With DFT (r2SCAN), we obtain for the (100) surface of Ti$_{2}$MoAl$_{3}$ (space group No. 65) (t$_{film}$ = 6.1 Å) a N(E) within ~0.2 eV of E$_{F}$ of 0.664 states/eV per atom.

Calculations on the (100) surface of Rh$_{3}$NiB$_{2}$ (space group No. 12) (t$_{film}$ = 16.4 Å) with DFT (r2SCAN) yield a N(E) within ~0.2 eV of E$_{F}$ of 0.724 states/eV per atom.

Calculations on Mn$_{2}$TiSe$_{4}$ (space group No. 8) with DFT (r2SCAN) yield a N(E) within ~0.2 eV of E$_{F}$ of 0.271 states/eV per atom, a near-E$_{F}$ spin polarization of 87.17 % and a largest local spin magnetic moment μ$_{spin}$ of 4.430 μ_B.

Calculations on CSi7 (space group C2/m) with hybrid DFT (HSE06) yield a N(E) within ~0.2 eV of E$_{F}$ of 0.299 states/eV per atom.

With DFT (LDA), we obtain for FeRhCoGa (space group No. 216) a N(E) within ~0.2 eV of E$_{F}$ of 0.913 states/eV per atom, a mean magnitude of the group velocity on the Fermi surface of 2.308 10⁵ m/s, a near-E$_{F}$ spin polarization of -50.45 % and a largest local spin magnetic moment μ$_{spin}$ of 2.872 μ_B.

Calculations on the (100) surface of TiTaCu (space group P4/nmm) (4.8 Å film) with DFT-PBEsol yield a N(E) within ~0.2 eV of E$_{F}$ of 0.936 states/eV per atom.

Calculations on the (10$\bar{1}$0) surface of CaPd$_{2}$Sn (space group No. 194) (t$_{film}$ = 3.9 Å) with DFT-PBEsol (remark: doubtful) yield a N(E) within ~0.2 eV of E$_{F}$ of 0.641 states/eV per atom.

With MS-B86bl, we obtain for Ti2Co2Pd (space group P4/mbm) a N(E) within ~0.2 eV of E$_{F}$ of 0.934 states/eV per atom.